{"formula": "cubic Li4Cl3F", "sg": "Pm-3m", "xc": "r²SCAN", "highest Gamma-point phonon wavenumber of the calculated cell [cm^-1]": 337.5}
{"formula": "orthorhombic Hg3CdI2Br6", "sg": "Pmm2", "xc": "MACE-MPA-0+D3(BJ) (machine-learned potential)", "highest Gamma-point phonon wavenumber of the calculated cell [cm^-1]": 175.3, "mixing energy relative to CdHg3I8 and CdHg3Br8 in the Pmm2 structure [meV per atom]": -4.138}
{"formula": "Zn2SeTe", "sg": "P3m1", "xc": "Stillinger-Weber (force field)", "highest Gamma-point phonon wavenumber of the calculated cell [cm^-1]": 314.3}
{"formula": "cubic Pb4SeS3", "sg": "Pm-3m", "xc": "SevenNet-0 (machine-learned potential)", "highest Gamma-point phonon wavenumber of the calculated cell [cm^-1]": 76.39, "mixing energy relative to PbS and PbSe in the Fm-3m structure [meV per atom]": 8.135}
{"formula": "orthorhombic KRb2AsCl3F3", "sg": "Fmm2", "xc": "SevenNet-l3i5+D3(BJ) (machine-learned potential)", "highest Gamma-point phonon wavenumber of the calculated cell [cm^-1]": 423.6}
{"formula": "cubic K4Br3Cl", "sg": "Pm-3m", "xc": "PBEsol", "highest Gamma-point phonon wavenumber of the calculated cell [cm^-1]": 131.3, "mixing energy relative to KCl and KBr in the Fm-3m structure [meV per atom]": 6.588}
{"formula": "tetragonal GaAlP2", "sg": "P-4m2", "xc": "PBEsol+D3", "highest Gamma-point phonon wavenumber of the calculated cell [cm^-1]": 442.0, "mixing energy relative to GaP and AlP in the F-43m structure [meV per atom]": 2.811}
{"formula": "triclinic Si3GeN4O2", "sg": "P1", "xc": "LDA", "highest Gamma-point phonon wavenumber of the calculated cell [cm^-1]": 1070, "mixing energy relative to Si2N2O and Ge2N2O in the Cmc21 structure [meV per atom]": 1.326}
{"formula": "monoclinic W2Se3S", "sg": "Cm", "xc": "GFN1-xTB (tight binding)", "highest Gamma-point phonon wavenumber of the calculated cell [cm^-1]": 396.8, "mixing energy relative to WS2 and WSe2 in the R3m structure [meV per atom]": -11.94}
{"formula": "monoclinic Sn2Mg2SiGeO10", "sg": "Cm", "xc": "PBE", "highest Gamma-point phonon wavenumber of the calculated cell [cm^-1]": 792.6}
{"formula": "cubic Cd3ZnSe4", "sg": "P-43m", "xc": "PET-OMat-S (machine-learned potential)", "highest Gamma-point phonon wavenumber of the calculated cell [cm^-1]": 178.5}
{"formula": "triclinic Si3GeO8", "sg": "P1", "xc": "PBEsol", "highest Gamma-point phonon wavenumber of the calculated cell [cm^-1]": 1158, "mixing energy relative to SiO2 and GeO2 in the P1 structure [meV per atom]": 5.347}
{"formula": "wurtzite boron phosphide", "xc": "GFN1-xTB (tight binding)", "highest Gamma-point phonon wavenumber of the calculated cell [cm^-1]": 788.9}
{"formula": "orthorhombic Ga2AsBr", "sg": "Pmn2_1", "xc": "r²SCAN", "highest Gamma-point phonon wavenumber of the calculated cell [cm^-1]": 301.1}
{"formula": "monoclinic BiSb3Te6", "sg": "Pm", "xc": "PBE+D3(BJ)", "highest Gamma-point phonon wavenumber of the calculated cell [cm^-1]": 165.5, "mixing energy relative to Bi2Te3 and Sb2Te3 in the R-3m structure [meV per atom]": 1.454}
{"formula": "indium arsenide", "xc": "r²SCAN", "highest Gamma-point phonon wavenumber of the calculated cell [cm^-1]": 210.9}
{"formula": "monoclinic SnGeO4", "sg": "P2", "xc": "PBE", "highest Gamma-point phonon wavenumber of the calculated cell [cm^-1]": 848.1}
{"formula": "tetragonal Ni4PtRuSi6", "sg": "I-42m", "xc": "PET-OMat-S (machine-learned potential)", "highest Gamma-point phonon wavenumber of the calculated cell [cm^-1]": 421.7}
{"formula": "trigonal PtRb2C2", "sg": "P-3m1", "xc": "PBE", "highest Gamma-point phonon wavenumber of the calculated cell [cm^-1]": 1794}
{"formula": "tetragonal Ta2ZrHfO8", "sg": "I-4", "xc": "MACE-MPA-0 (machine-learned potential)", "highest Gamma-point phonon wavenumber of the calculated cell [cm^-1]": 644.1}
{"formula": "cubic TlY3Si", "sg": "Pm-3m", "xc": "PBEsol", "highest Gamma-point phonon wavenumber of the calculated cell [cm^-1]": 386.7}
{"formula": "In3Al2GaSe6", "case": "sheet", "xc": "SevenNet-0 (machine-learned potential)", "highest Gamma-point phonon wavenumber of the calculated cell [cm^-1]": 343.0}
{"formula": "luzonite AlGa3As4", "sg": "P-43m", "xc": "PBEsol", "highest Gamma-point phonon wavenumber of the calculated cell [cm^-1]": 355.0}
{"formula": "sodium sulfate-V", "xc": "r²SCAN", "highest Gamma-point phonon wavenumber of the calculated cell [cm^-1]": 1150}
{"formula": "tetragonal InAlN2", "sg": "P-4m2", "xc": "r²SCAN", "highest Gamma-point phonon wavenumber of the calculated cell [cm^-1]": 664.4, "mixing energy relative to InN and AlN in the F-43m structure [meV per atom]": 63.92}
{"formula": "cubic Bi3Sb", "sg": "Fm-3m", "xc": "PET-OMat-S (machine-learned potential)", "highest Gamma-point phonon wavenumber of the calculated cell [cm^-1]": 51.12}
{"formula": "SnHfSi2O8", "sg": "Imm2", "xc": "SevenNet-l3i5 (machine-learned potential)", "highest Gamma-point phonon wavenumber of the calculated cell [cm^-1]": 871.1}
{"formula": "monoclinic Ge2BiSb3Te4Se4", "sg": "Cm", "xc": "PET-OMat-S (machine-learned potential)", "highest Gamma-point phonon wavenumber of the calculated cell [cm^-1]": 201.3}
{"formula": "monoclinic ScLaBr4Cl2", "sg": "Pm", "xc": "r2SCAN+D3(BJ)", "highest Gamma-point phonon wavenumber of the calculated cell [cm^-1]": 252.8}
{"formula": "cubic Zn3MgO4", "sg": "Pm-3m", "xc": "r²SCAN", "highest Gamma-point phonon wavenumber of the calculated cell [cm^-1]": 492.3, "mixing energy relative to ZnO and MgO in the Fm-3m structure [meV per atom]": -3.526}
{"formula": "monoclinic Ti2HfSiO8", "sg": "Pm", "xc": "MACE-MPA-0 (machine-learned potential)", "highest Gamma-point phonon wavenumber of the calculated cell [cm^-1]": 832.8}
{"formula": "Hg2SeS", "sg": "P-4m2", "xc": "SevenNet-0 (machine-learned potential)", "highest Gamma-point phonon wavenumber of the calculated cell [cm^-1]": 236.4, "mixing energy relative to HgS and HgSe in the F-43m structure [meV per atom]": 3.974}